DFT results

formula; symmetry; functional; result
C17H16Br2N2; P21; r2SCAN+rVV10; "electrons per atom (filled shells, C 2p) 2.8; band centre from the valence band top (filled shells, C 2p) -5.23 eV; electrons per atom (filled shells, H 1s) 0.7; band centre from the valence band top (filled shells, H 1s) -5.65 eV; electrons per atom (filled shells, N 2p) 3.4; band centre from the valence band top (filled shells, N 2p) -4.39 eV"
RbZnSbCl6; P312; HSE; "calculated least direct gap 4.31 eV; calculated band gap with spin-orbit coupling 4.02 eV; calculated least direct gap with spin-orbit coupling 4.02 eV"
RbKTeO3; P321; r²SCAN; calculated band gap 3.89 eV
CrSCl; Pmmn; r2SCAN+rVV10; "energy above hull 0.0 meV/atom; cohesive energy 4.01 eV/atom; density 3.32 g/cm³"
SrNiPt2Ga4; R-3m; r²SCAN; "mean Bader basin volume (Sr) 20.1 Å³; mean Bader basin volume (Ni) 12.0 Å³; mean Bader basin volume (Pt) 23.9 Å³; mean Bader basin volume (Ga) 15.9 Å³"
Sc3AgC; R-3c; r²SCAN; formation energy -0.47 eV/atom
cubic CsCdCl3; Pm-3m; r2SCAN+rVV10; mean electron effective mass 0.28 m_e
Ca3Pd2Si2; Pbcm; r²SCAN; "field gradient Vzz (Pd) 16.0 ×10²¹ V/m²; field gradient's asymmetry (Pd) 0.44; quadrupole coupling size (Pd) 255 MHz; highest NQR line (Pd) 74.0 MHz"
CsNa2BO3; Pmmn; HSE; calculated band gap 5.20 eV
RaPb4Se5; Immm; r2SCAN+rVV10; "field gradient Vzz (Ra) -21.6 ×10²¹ V/m²; field gradient's asymmetry (Ra) 0.76"
Co2Ni; I4_1/amd; r²SCAN; "unscreened plasma energy of free electrons 6.54 eV; least unscreened plasma energy over polarisations 6.30 eV; lowest plasmon 11.85 eV; plasmonic quality −ε1/ε2 at 633 nm 0.48; sunlight absorbed by an opaque piece 29 %; daylight through a 10 nm film 21 %"
(C4H4N2)(C4H4O4); P-1; r2SCAN+rVV10; mean electron effective mass 2.40 m_e